Calculated properties

| Formula | Symmetry | Case | Functional | Remark | Result |
|---|---|---|---|---|---|
| TiAl2 | Cmmm | - | N12 | - | density of states N(E) averaged over approximately EF ± 0.2 eV 0.435 states/eV per atom |
| SbP | C2/m, #12 | at 2 GPa | TM | - | density of states N(E) averaged over approximately EF ± 0.2 eV 0.216 states/eV per atom; average electron speed at the Fermi level 10.16 10⁵ m/s |
| CaCdZnSi2 | I-4m2 | - | r²SCAN | - | density of states N(E) averaged over approximately EF ± 0.2 eV 0.232 states/eV per atom |
| TaNbV2O6 | R3 | no spin | BLYP | - | density of states N(E) averaged over approximately EF ± 0.2 eV 0.910 states/eV per atom |
| barium iron lead oxide Ba₂FePbO₆ | Fm3̄m, #225 | - | LDA | not the ground state | density of states N(E) averaged over approximately EF ± 0.2 eV 0.239 states/eV per atom; spin polarization ratio near the Fermi energy -63.76 %; maximum spin magnetic moment on a single atom 2.547 μB |
| intermetallic WRh₂Al | P4/mmm, #123 | +2% biaxial strain in the (100) plane, other dimensions held | vdW-DF-cx | - | density of states N(E) averaged over approximately EF ± 0.2 eV 0.351 states/eV per atom; average electron speed at the Fermi level 5.494 10⁵ m/s |
| plutonium selenide PuSe₂ | P4/nmm, #129 | +1% biaxial strain in the (001) plane | LDA | - | density of states N(E) averaged over approximately EF ± 0.2 eV 2.290 states/eV per atom; spin polarization ratio near the Fermi energy 93.02 %; maximum spin magnetic moment on a single atom 4.830 μB |
| cubic OsK₂Br₆ | - | - | GGA-PBEsol | - | density of states N(E) averaged over approximately EF ± 0.2 eV 0.528 states/eV per atom; spin polarization ratio near the Fermi energy -95.89 %; maximum spin magnetic moment on a single atom 1.285 μB |
| La2Zn5Al3 | P-4m2 | - | GGA-PBEsol | doubtful | density of states N(E) averaged over approximately EF ± 0.2 eV 0.390 states/eV per atom |
| WAs | P63/mmc | - | MS2 | - | density of states N(E) averaged over approximately EF ± 0.2 eV 0.733 states/eV per atom |
| α-NiS | P63/mmc | -0.75% biaxial strain in the (0001) plane | r²SCAN | - | density of states N(E) averaged over approximately EF ± 0.2 eV 0.638 states/eV per atom; energy relative to the unstrained structure 1.159 meV atom⁻¹; average in-plane normal stress (+ tensile, − compressive) -1.785 GPa |
| tantalum phosphide Ta₃P₄ | Immm, #71 | - | rev-vdW-DF2 | - | density of states N(E) averaged over approximately EF ± 0.2 eV 0.429 states/eV per atom |
| intermetallic Cr₂RhPt | Cmmm, #65 | - | GGA-PBEsol | not the ground state; doubtful | density of states N(E) averaged over approximately EF ± 0.2 eV 1.203 states/eV per atom; average electron speed at the Fermi level 2.918 10⁵ m/s; shear modulus (VRH average) 174.5 GPa; polycrystalline Young's modulus (Hill) 436.5 GPa; Poisson's ratio (Voigt–Reuss–Hill average) 0.251; vL (polycrystal) 6.347 km/s |
| intermetallic LaCoAuGa₂ | P4/nmm, #129 | - | HSEsol | - | density of states N(E) averaged over approximately EF ± 0.2 eV 0.554 states/eV per atom |
| strontium ruthenium zinc oxide Sr₂RuZnO₆ | I4/m, #87 | - | WC | - | density of states N(E) averaged over approximately EF ± 0.2 eV 0.423 states/eV per atom; spin polarization ratio near the Fermi energy 95.33 %; maximum spin magnetic moment on a single atom 0.948 μB |
| platinum hafnium germanide Pt₂HfGe₂ | I4/mmm, #139 | - | MS0 | - | density of states N(E) averaged over approximately EF ± 0.2 eV 0.414 states/eV per atom |